Calculated properties

Task: estimate the PBE+D3(BJ) result for a two-dimensional (2D) nanosheet of rhombohedral BiSbSeTe₂ (space group R3m) (3-layer).
Answer: cleavage energy 0.45 J m⁻²

Task: estimate the PBE+D3(BJ) result for a sheet of Ti2N2ClBr (space group R3m) (1 layer).
Answer: cleavage energy 0.34 J m⁻²

Task: estimate the r2SCAN+D3(BJ) result for a two-dimensional (2D) nanosheet of monoclinic Bi₃SbSe₃Te₃ (space group Cm) (1L).
Answer: cleavage energy 0.31 J m⁻²

Q: What does PBE+D3(BJ) give for a two-dimensional (2D) nanosheet of trigonal WSSe (space group P3̄m1) (1L)?
A: The cleavage energy is 0.57 J m⁻².

Q: What does PBE+D3(BJ) give for a two-dimensional (2D) nanosheet of monoclinic ordered As₂S₁.₅Se₁.₅ (space group Cm) (1L)?
A: The cleavage energy is 0.45 J m⁻².

Q: What does r2SCAN+D3(BJ) give for a two-dimensional (2D) nanosheet of monoclinic HfSSe (space group Cm) (2-layer)?
A: The cleavage energy is 0.34 J m⁻².

Task: estimate the SevenNet-0+D3(BJ) (machine-learned potential) result for a sheet of Janus SnSSe (space group P3m1) (3 layers).
Answer: cleavage energy 0.33 J m⁻²

Q: What does PBE+D3(BJ) give for a two-dimensional (2D) nanosheet of tetradymite (Bi₂Te₂S) (space group R3̄m) (2-layer)?
A: The cleavage energy is 0.43 J m⁻².